First-principles data

Q: What does r2SCAN+U give for Bi2Cu(SeO3)4 (space group P21/c)?
A: The net magnetization is 0.1 Bohr magnetons per atom.

Task: estimate the r2SCAN meta-GGA result for Ba<sub>7</sub>In<sub>4</sub> (space group P-6m2).
Answer: mean atomic volume 45 Å³/atom

Task: estimate the r2SCAN meta-GGA result for FePdP<sub>6</sub> (space group C2/m).
Answer: elastic constant C<sub>44</sub> 106 GPa, elastic constant C<sub>55</sub> 111 GPa, elastic constant C<sub>66</sub> 105 GPa, elastic constant C<sub>15</sub> 8.7 GPa, elastic constant C<sub>25</sub> -0.5 GPa and elastic constant C<sub>35</sub> -8.6 GPa

Q: What does r2SCAN+rVV10 give for Zr3TaTe8 (space group R-3m)?
A: The partial DOS of Zr 4d states at E<sub>F</sub> per eV and Zr atom is 0.62, the partial DOS of Ta 5d states at E<sub>F</sub> per eV and Ta atom is 1.26, the partial DOS of Te 5s states at E<sub>F</sub> per eV and Te atom is 0.007 and the partial DOS of Te 5p states at E<sub>F</sub> per eV and Te atom is 0.17.

Task: estimate the r2SCAN+rVV10 result for C<sub>4</sub>H<sub>10</sub>CdCl<sub>4</sub>F<sub>6</sub>N<sub>2</sub> (space group C2/c).
Answer: occupation n_2p per C atom 2.1, C 2p-band center vs. VBM (occupied states) -6.40 eV, occupation n_3p per Cl atom 5.7, Cl 3p-band center vs. VBM (occupied states) -1.03 eV, occupation n_2p per F atom 5.3 and F 2p-band center vs. VBM (occupied states) -5.50 eV

Q: What does r2SCAN+U give for Sr<sub>2</sub>VO<sub>4</sub> (space group P2<sub>1</sub>/c)?
A: The VB1–VB2 splitting in the spin channel of the VBM is 0.00 eV.

Q: What does HSE06 hybrid DFT give for URb3F8 (space group No. 139)?
A: The size of the largest magnetic moment inside any uranium atomic sphere is 0.88 Bohr magnetons.

Task: estimate the r2SCAN meta-GGA result for BaAg<sub>7</sub>Al<sub>5</sub> (space group Imm2).
Answer: partial DOS of Ba 5d states at E<sub>F</sub> per eV and Ba atom 0.60, partial DOS of Ag 4d states at E<sub>F</sub> per eV and Ag atom 0.043 and partial DOS of Al 3p states at E<sub>F</sub> per eV and Al atom 0.27

Task: estimate the r2SCAN meta-GGA result for CuSnAsS<sub>4</sub> (space group Imma).
Answer: As-site V<sub>zz</sub> -1.84 ×10²¹ V/m², asymmetry parameter η of the As EFG tensor 0.54, size of the As NMR quadrupolar coupling C<sub>Q</sub> 13.8 MHz and position of the highest-frequency peak in the arsenic NQR spectrum 7.24 MHz

Q: What does r2SCAN+rVV10 shifted to the HSE06 gap give for Fr<sub>2</sub>CdS<sub>2</sub> (space group Ibam)?
A: The refractive index n (λ → ∞) is 2.06, the high-frequency relative permittivity is 4.23, the real part of the complex refractive index at 589 nm is 2.15, the zero-frequency electronic birefringence Δn(0) is 0.068, the birefringence at a wavelength of 589 nm is 0.077 and the Abbe coefficient is 14.

Q: What does r2SCAN meta-GGA give for Ni4Sb3Te5 (space group R3) (remark: metallic, and in good metals electrons carry most of the heat)?
A: The carrier thermal conductivity at 300 K according to the Wiedemann–Franz law is 22 W/mK, the K/G is 1.77, the longitudinal sound velocity is 4.28 km/s, the speed of sound (transverse waves) is 2.43 km/s, the Debye velocity is 2.70 km/s, the Debye temperature T<sub>D</sub> is 290 K and the theoretical minimum κ<sub>L</sub> is 0.66 W/mK.

Q: What does r2SCAN+rVV10 give for Ba<sub>2</sub>IrZnN (space group P4/mmm)?
A: The heat of formation is -0.5 eV per atom.

Q: What does r2SCAN+rVV10 give for RbAgPuTeSe2 (space group P21/m)?
A: The Te atomic magnetic moment μ(Te) is -0.08 Bohr magnetons.

Q: What does r2SCAN meta-GGA give for Ho<sub>3</sub>Ir<sub>3</sub>Ga<sub>8</sub> (space group Immm)?
A: The elastic constant C<sub>44</sub> is 60.8 GPa, the elastic constant C<sub>55</sub> is 84.6 GPa and the elastic constant C<sub>66</sub> is 52.9 GPa.

Q: What does r2SCAN meta-GGA give for Rb<sub>3</sub>YPu<sub>2</sub>O<sub>9</sub> (space group P3m1)?
A: The net magnetization is 0.1 Bohr magnetons per atom.

Task: estimate the r2SCAN meta-GGA result for MgSn<sub>4</sub> (space group P2<sub>1</sub>/c).
Answer: Im ε<sub>inter</sub> at ħω = 3 eV 14 and Im ε<sub>inter</sub> at ħω = 5 eV 4.6